Calculated properties

crystal	space group	system	functional	remark	result
amorphous InZnO_x (In/Zn = 5/1)	-	In atom (neighbours O at 2.10, 2.12, 2.22, 2.23, 2.31 and 2.46 Å; nearest metal Zn at 3.14 Å; 4.61 Å from the defect) at interstitial H (charge 0; as H on metal; nearest metals Zn at 1.9 Å, Zn at 2.8 Å, Zn at 3.0 Å, In at 3.0 Å and In at 3.1 Å)	r2SCAN meta-GGA	a learned potential made the glass; this method's Ga and In couplings were 30 to 70% too small in two measured radicals; the isotropic part lacks core polarization; this form is never the stable one in HSE06	a_iso(¹¹⁵In) 43.7 MHz; smallest-magnitude eigenvalue of the In-115 hyperfine matrix 39.1 MHz; principal ¹¹⁵In hyperfine coupling constant of intermediate magnitude 39.5 MHz; principal value of A(¹¹⁵In) with the largest magnitude 52.6 MHz
Co(tmeda)Cl adsorbed on Co/Si-terminated CoSi(100)	-	tmeda: tetramethylethylenediamine	RPBE//rev-vdW-DF2	the same calculation in rev-vdW-DF2 missed its lab check	formation energy w.r.t. Co(s) + CH₄(g) + NH₃(g) + HCl(g) + H₂(g) 6.40 eV
gaseous NbO(OH)	-	name: hydroxooxoniobium	r2SCAN-D4//ωB97X-D3(BJ)	not checked against measurements	IP_vert 7.47 eV; adiabatic IP 7.32 eV; vertical EA 0.80 eV
Si(110) slab with H atoms on the remaining surface sites	-	band of the scissor of SiH2 bonded to Ge and Si (one mode per cell) at the reacting site after the step Si2H6(g) → Si2H5* + H* (at two bonded surface atoms (bare Ge and bare Ge)), cell area 1.3 nm²	r2SCAN+rVV10	the product may have lower forms	harm. freq. 910 cm-1; harmonic frequency ω of the deuterated analog (D for H) 663 cm-1
surface reaction RuO(Me-amd)(ads) → RuO(ads) + Me-amd(ads) on Ru(0001)	-	Me-amd: N,N'-dimethylacetamidinate	r2SCAN+rVV10//rev-vdW-DF2	the same calculation in rev-vdW-DF2 missed its lab check	barrier height from the adsorbed reactant to the transition state 0.61 eV
4H-SiC	P63mc	interstitial O, in the lowest form on its migration path	HSE06 hybrid DFT	not checked against measurements	relaxation volume of the defect with charge -2, electron chemical potential at the VBM 10.1 Å³; relaxation volume (charge state -2, electron reservoir at the CBM) 9.4 Å³
gaseous PCl2(OSiMe3)	-	name: dichloro(trimethylsiloxy)phosphine	ωB97M-V//ωB97X-D3(BJ)	-	Cl 3p character of the orbital vacated on vertical ionization 40 %; P 3p character of the orbital vacated on vertical ionization 28 %; P 3s character of the orbital vacated on vertical ionization 19 %; O 2p character of the orbital vacated on vertical ionization 8 %; RMS radius of the orbital vacated by vertical ionization 1.9 Å
Ga vacancy near the interface of Al2O3 on GaN(0001)	-	in GaN, 3.4 Å from interface 1 (GaN (0001), Ga face, against Al₂O₃), 4 N neighbours	r2SCAN meta-GGA	one site in one model; shallow levels aren't counted; the defect moves or rebonds away from this site; includes a wider rearrangement of the stack	stable charge state q at E_F = E_V (GaN) 3 e; q(E_F = E_CBM), GaN -3 e
(0001) surface of β-Si₃N₄ bearing 6.0 NH₂ and 6.0 NH per square nanometer	-	band of the Mo-N stretch of N bonded to Mo and Si (mixed with the twist of NH2 bonded to two Si; Si-N stretch of N bonded to Mo and Si; one mode per cell) at the reacting site before the step N-MoF5* + NH3 → N-MoF4(NH2)* + HF (earlier: MoF6 binds at N-H and loses F as HF; one surface proton had also moved), cell area 1.5 nm²	rev-vdW-DF2	such values missed their lab check in r2SCAN+rVV10	harm. freq. 1068 cm-1
amorphous phase of In-Ga-Zn-O with 2:3:1 cation stoichiometry	-	O atom (bonded to 1 In and 2 Ga at 1.85 to 2.15 Å), quenched structure 1, no defects	r2SCAN with semicore states	such values missed their lab check; a learned potential made the glass	electric quadrupole coupling constant C_Q of the O-17 nucleus 4.94 MHz
bare amorphous InGaZnO₄ substrate	-	surface O atom (bonded to 2 Ga, and to Cl of the adsorbate; 0.3 Å below the adsorbate-free surface's top heavy atom) beside intact adsorbed Cl2, adsorbate coverage of 0.86 per nm²	PBEsol ΔSCF on r2SCAN+rVV10 geometries	its lab check passed, but had no case like this; one small patch, and a learned potential made the glass; partly dissociated, with a bond stretched by over 18%; at best metastable, as a reacted form is lower	O 1s core ionization energy (relative to the vacuum level of the surface with no adsorbate, calibrated using one experimental peak) 537.23 eV; O 1s core-level shift with respect to the substrate line 1.14 eV
NiAl	No. 221	crystal surface cut parallel to the (2 2 1̄) plane, off-axis (110), non-reconstructed, step termination of lowest PBEsol energy at midpoint μ, min. coordination 7 at Al, aluminum surplus of 0.5 atoms/period after accounting for bulk and terraces	DFT (PBEsol)	not checked against measurements	E_vac − E_F 4.50 eV
monoclinic HfO₂	No. 14	Ag at an interstitial site, μ_tot(q = +2) = 1 μB, μ_tot(q = +1) = 0 μB	HSE06 hybrid DFT	such values missed their lab check	relaxation energy in charge state +2, from the equilibrium geometry of charge state +1 1.40 eV; relaxation energy in charge state +1, from the equilibrium geometry of charge state +2 1.49 eV
amorphous SiO2 with 4.1 OH per nm²	-	reaction O-H* + MoOCl4 → O-MoOCl3* + HCl at a full inhibitor layer of ethanol (bound by EtOH + OH* → C2H5O* + H2O; 3.4 per nm²), 1.45 nm² cell, gas at 10 Pa	transition-state theory on HSE06-D3(BJ)//r2SCAN+rVV10	not checked against measurements; one patch of a glass that a learned potential made; the slab has a lower form; with estimated vibrations	log10 of the net rate per site in s⁻¹ at 250 °C, ignoring competing reactions -13.0; log10 of the net rate per site in s⁻¹ at 400 °C, ignoring competing reactions -10.4; log10 of the net rate per site in s⁻¹ at 550 °C, ignoring competing reactions -8.6
aqueous half-reaction [RuF2(OH)2(H2O)2] + H⁺ + e⁻ ⇌ [RuF2(OH)(H2O)3]	-	-	LC-ωPBE-D3(BJ)/SMD//B3LYP-D4 with no outer waters	the same calculation in ωB97M-V/SMD missed its lab check; the method's mean absolute error on like measurements is 0.44 V	standard reduction potential E° versus the standard hydrogen electrode 0.73 V
gas-phase dissociation GeMe3(SiH3) → GeMe3 + SiH3	-	-	CCSD(T)//ωB97X-D3(BJ)	not checked against measurements	dissociation energy at 0 K 3.18 eV